First-principles data

When Bi(Te) (6-fold site) in Sb2SeTe2 (space group C2/m) (sublattice concentration 1/12) is calculated with PBE+D3(BJ), the substitutional energy is 0.99 eV.
When H(i) (q = 0) in layered perovskite K2MnF4 (calculated in a cell of 28 atoms) is calculated with WC, the net spin magnetization integrated over the cell is 1 Bohr magnetons and the largest atomic spin magnetic moment is 4.516 Bohr magnetons.
When the (110) surface of body-centered cubic Nb (film 9.3 angstroms in thickness) is calculated with GGA-PBEsol, the surface energy γ is 2.32 J/m^2. Experiment gives Nb (Im-3m) a mean surface energy of 2.21 J/m² (at melting point, in vacuum, zero creep).
When the (11-20) surface of PbGe2C (space group P-6m2) (film 5.9 angstroms in thickness) is calculated with PET-MAD-S 1.6 (machine-learned potential), the surface energy γ is 0.69 J/m^2.
We ran GGA-PBE on the (10-10) surface of ordered Ta0.5Nb0.5C (space group P-3m1) (film 10.8 angstroms in thickness) and found that its density of states N(E) averaged over approximately EF ± 0.2 eV is 0.438 states/eV per atom.
We ran HSE06@PBE on TlBS3 (space group P21/c) and found that its calculated electronic band gap is 2.54 eV.
When ordered Sc0.75In0.25N (space group P-43m) is calculated with PBE0 (remark: doubtful: it includes the strain energy of another functional's geometry), the ΔE_mix vs. F-43m ScN and F-43m InN is -6.727 meV/atom.
We ran PET-OMat-S (machine-learned potential) on Ga2NAs (space group P3m1) and found that its formation energy per atom is -0.08 eV per atom.
When an atomically thin sheet of ordered W0.5Mo0.5Te2 is calculated with LDA, the ionization potential (IP) is 5.07 eV.
When AlNbO4 (space group Pbcn) is calculated with MACE-MPA-0 (machine-learned potential), the Voigt–Reuss–Hill shear modulus is 91.40 GPa, the modulus of elasticity (Hill average) is 239.2 GPa, the isotropic Poisson ratio (VRH) is 0.308, the vL (polycrystal) is 8.236 km/s, the vt (polycrystal) is 4.335 km/s and the Debye temperature from elastic constants is 659.8 K.
We ran r²SCAN on N substituting for O in CaSeO4 (space group I41/a) (1 in 16) and found that its net spin magnetization integrated over the cell is 1 Bohr magnetons and its largest atomic spin magnetic moment is 0.567 Bohr magnetons.
When Mn(Ga) (site 2 of 2) in YGa2N3 (space group P3m1) (sublattice concentration 1/8) is calculated with r2SCAN+rVV10, the net spin magnetization integrated over the cell is 4 Bohr magnetons and the largest atomic spin magnetic moment is 3.254 Bohr magnetons.
When the (010) surface of Ta6CN5 (space group Amm2) (film 13.7 angstroms in thickness) is calculated with GGA-PBE, the density of states N(E) averaged over approximately EF ± 0.2 eV is 0.321 states/eV per atom.
When the (11-20) surface of In2Ga2AlAs5 (space group R3m) (film 8.4 angstroms in thickness) is calculated with PET-OMAD-S (machine-learned potential), the surface energy γ is 0.56 J/m^2.
We ran HSE06@PBE on an atomically thin sheet of ordered GaSe0.5S0.5 (space group R3m) (2-layer slab) and found that its calculated electronic band gap is 2.46 eV.
We ran PET-OMAD-S (machine-learned potential) on a neutral Ag vacancy (site 2 of 4) in Ag9In2Sn (space group P2/m) (24-atom cell, from the pure elements) and found that its E_f is 0.57 eV.
We ran PBE+rVV10L on the (110) surface of MnRhP4 (space group P2/m) (film 9.7 angstroms in thickness) and found that its net magnetic moment μ is 0.10 μ_B/atom.
When FeCoSi4 (space group R-3m) is calculated with MACE-MPA-0 (machine-learned potential), the cell volume per atom is 13.0 Å^3/atom.
We ran GGA-PBEsol on TiMo3Ge8 (space group Pm) and found that its average nearest-neighbor distance around Mo (CN = 9) is 2.669 Å.
When the (11-20) surface of ordered Ga0.2Al0.8P (space group R3m) (film 5.8 angstroms in thickness) is calculated with SCAN, the ionization potential (IP) is 5.80 eV.
When La2BC3 (space group Amm2) is calculated with r²SCAN, the formation energy per atom is -0.25 eV per atom.
We ran GGA-PBEsol on SnSb2S2Te2 (space group R-3m) and found that its density of states N(E) averaged over approximately EF ± 0.2 eV is 0.140 states/eV per atom.
We ran GGA-PBE on the (100) surface of WVO4 (space group Cmmm) (film 10.0 angstroms in thickness) and found that its net magnetic moment μ is 0.28 μ_B/atom.
When As substituting for P (site 2 of 3) in a sheet of SiP (1 in 18) is calculated with PBE0@PBE (remark: doubtful), the ionization potential (IP) is 6.54 eV.